Computed values

Compound; Space group; Functional; Remark; Mixing energy relative to SnGeSe3 and SnGeS3 in the P21/c structure [meV/atom]
SnGeSe2S; P2_1, no. 4; HSE12s; doubtful: it includes the strain energy of another functional's geometry; 2.590